[binary-encounter-Bethe (BEB) theory on G0W0 levels//ωB97X-D3(BJ)] gaseous Si(OMe)2(OiPr), name: isopropoxodimethoxosilicon (remark: not checked against measurements): total EI cross section (50 eV) = 21.3 Å², total EI cross section (70 eV) = 22.9 Å², total EI cross section (100 eV) = 22.6 Å², total EI cross section (200 eV) = 18.2 Å², total EI cross section (500 eV) = 10.9 Å², total EI cross section (1000 eV) = 6.62 Å²
[binary-encounter-Bethe (BEB) theory on G0W0 levels//ωB97X-D3(BJ)] gaseous AlMe(Me-amd), name: (N,N'-dimethylacetamidinato)(methyl)aluminium (remark: not checked against measurements): total EI cross section (50 eV) = 21.7 Å², total EI cross section (70 eV) = 22.6 Å², total EI cross section (100 eV) = 21.6 Å², total EI cross section (200 eV) = 16.8 Å², total EI cross section (500 eV) = 9.74 Å², total EI cross section (1000 eV) = 5.87 Å²
[binary-encounter-Bethe (BEB) theory on G0W0 levels//ωB97X-D3(BJ)] gaseous Ir(Me-amd), name: (N,N'-dimethylacetamidinato)iridium (remark: not checked against measurements): total EI cross section (50 eV) = 26.5 Å², total EI cross section (70 eV) = 27.2 Å², total EI cross section (100 eV) = 26.0 Å², total EI cross section (200 eV) = 20.3 Å², total EI cross section (500 eV) = 11.8 Å², total EI cross section (1000 eV) = 7.14 Å²
[binary-encounter-Bethe (BEB) theory on G0W0 levels//ωB97X-D3(BJ)] gaseous Nb(NtBu)H2, name: (tert-butylimido)dihydridoniobium (remark: not checked against measurements): total EI cross section (50 eV) = 20.2 Å², total EI cross section (70 eV) = 21.0 Å², total EI cross section (100 eV) = 20.1 Å², total EI cross section (200 eV) = 15.7 Å², total EI cross section (500 eV) = 9.10 Å², total EI cross section (1000 eV) = 5.49 Å²